{"formula": "tetragonal Hg4BeTe5", "sg": "I-4, No. 82", "xc": "r²SCAN+rVV10", "magnetic moment [μB/atom]": 0.00}
{"formula": "LaAc4Pt4", "sg": "C2/m", "case": "(201) surface", "xc": "DFT (r2SCAN)", "surface energy [J/m2]": 0.71}
{"formula": "triclinic Cu16Zn7CrSn8Se24S8", "sg": "P1, No. 1", "xc": "DFT (r2SCAN)", "shear modulus [GPa]": 25, "Young's modulus [GPa]": 67}
{"formula": "orthorhombic Hf3InN", "sg": "Cmcm, No. 63", "xc": "DFT (PBEsol)", "formation energy [eV/atom]": -0.94}
{"formula": "Zn2MnO4", "sg": "Pbam", "xc": "DFT (r2SCAN)", "volume [Å³/atom]": 9.7}
{"formula": "15R-ZnS (11-23)", "xc": "DFT (r2SCAN)", "surface energy [J/m2]": 0.67}
{"formula": "TaNb8", "sg": "I4/mmm", "case": "dilute Yb solute", "xc": "DFT (r2SCAN)", "heat of solution of Yb [eV]": 1.76, "heat of solution of Yb at saturation [eV]": 1.76, "change of volume by one atom of Yb [Å³]": 6.8}
{"formula": "monoclinic AgMnF4 (10-1)", "sg": "P2_1/c, No. 14", "xc": "r²SCAN+U", "surface energy [J/m2]": 0.46}
{"formula": "Gd8Lu7YO24", "sg": "P-1", "xc": "hybrid DFT (HSE06)", "calculated band gap [eV]": 6.09}
{"formula": "monoclinic InGa2AlO6", "sg": "C2/c, No. 15", "xc": "DFT (r2SCAN)", "elongation of the equilibrium shape": 1.05, "flatness of the equilibrium shape": 1.12, "share of the equilibrium shape on its main form of face [%]": 28, "mean surface energy of the equilibrium shape [J/m²]": 1.183, "formation energy of a 5 nm particle [eV per atom]": -2.189, "sphericity of the equilibrium shape": 0.92}
{"formula": "Zn2SiO4-IV", "xc": "r²SCANh", "formation energy [eV/atom]": -2.25, "measured": "Zn2SiO4 (R-3): formation enthalpy -1636.7 kJ/mol, or -2.4233 eV/atom (298 K)"}
{"formula": "popovite (Cu5O2(AsO4)2)", "xc": "r²SCAN+U", "shear modulus [GPa]": 45, "Young's modulus [GPa]": 115}
{"formula": "orthorhombic BeAl2O4", "sg": "Pnma, No. 62", "xc": "DFT (r2SCAN)", "binding energy of a hydrogen-like donor [meV]": 103.6, "orbital radius of a hydrogen-like donor [Å]": 7.9, "static permittivity that screens a point charge": 8.8}
{"formula": "Ir2ZnSi", "sg": "P4/mmm", "case": "(102) surface", "xc": "RPBE", "remark": "on (102), O next to Si, H to Ir", "barrier to splitting gaseous H2O in RPBE [eV]": 0.51, "barrier to splitting adsorbed H2O in RPBE [eV]": 0.61, "transition-state energy for splitting H2O in RPBE [eV]": 0.509, "energy of H2O's fragments side by side in RPBE [eV]": -0.69}
{"formula": "MgHf2N3", "sg": "Pnma", "xc": "r²SCAN+rVV10", "elongation of the equilibrium shape": 1.01, "flatness of the equilibrium shape": 1.011, "share of the equilibrium shape on its main form of face [%]": 49, "mean surface energy of the equilibrium shape [J/m²]": 1.82, "formation energy of a 5 nm particle [eV per atom]": -1.662, "sphericity of the equilibrium shape": 0.82}
{"formula": "cubic ZnNiAl4O8", "sg": "F-43m, No. 216", "xc": "DFT (r2SCAN)", "density [g/cm³]": 4.53, "energy above competing phases [meV/atom]": 35, "cohesive energy [eV/atom]": 5.85}